DFT results

Sr5Sb3F (I4/mcm); r2SCAN+rVV10; highest lattice vibrational frequency: 295 cm-1; maximum ω_LO(Γ): 293 cm-1; average phonon frequency: 116 cm-1; Debye temperature Θ_D based on the mean phonon frequency ⟨ω⟩: 222 K; largest phonon band gap: 46 cm-1; phonon zero-point energy E_ZP: 21.6 meV/atom
YSbSe3 (P21/m, monoclinic); r2SCAN+rVV10; highest lattice vibrational frequency: 230 cm-1; maximum ω_LO(Γ): 230 cm-1; average phonon frequency: 127 cm-1; Debye temperature Θ_D based on the mean phonon frequency ⟨ω⟩: 244 K; largest phonon band gap: 0 cm-1; phonon zero-point energy E_ZP: 23.7 meV/atom